{"formula": "Pnma SrHfO3(001) on F-43m InP(110)", "xc": "r2SCAN+rVV10", "ideal work of separation [J/m2]": 1.29, "shortest interatomic distance across the interface [Å]": 2.15, "interface dipole Δ [eV]": -1.71}
{"formula": "bilayer with SiH on top of BiTeBr", "xc": "HSE06 with r2SCAN's spin-orbit shift", "calculated band gap Eg of BiTeBr [eV]": 1.41, "calculated band gap Eg of SiH [eV]": 2.91}
{"formula": "Th6In2O(311) surface", "sg": "Fm-3m, cubic", "xc": "r2SCAN meta-GGA", "γ_surf [J/m2]": 1.1}
{"formula": "film of scheelite CaWO4 (001) on monoclinic BiVO4 (010)", "xc": "r2SCAN+rVV10", "ideal work of separation [J/m2]": 1.35, "shortest interatomic distance across the interface [Å]": 2.46, "interface dipole Δ [eV]": -0.455}
{"formula": "WC–InGaAs2 (110) interface", "xc": "r2SCAN meta-GGA", "specific interfacial energy [J/m2]": 2.43}
{"formula": "ZrTa3Re4", "sg": "Im-3m", "xc": "r2SCAN meta-GGA", "formation energy with respect to competing phases [meV per atom]": 36, "DOS at EF [per eV per atom]": 0.60}
{"formula": "cubic BaS (100) on top of cubic SrS (100)", "xc": "r2SCAN+rVV10 with HSE06 band edges", "valence band offset (BaS relative to SrS) [eV]": 0.0938, "conduction band offset (BaS relative to SrS) [eV]": -0.257}
{"formula": "ThTa3Ni2(11-21) surface", "sg": "P6/mmm, hexagonal", "case": "spin-paired calculation", "xc": "r2SCAN meta-GGA", "electron work function [eV]": 3.7}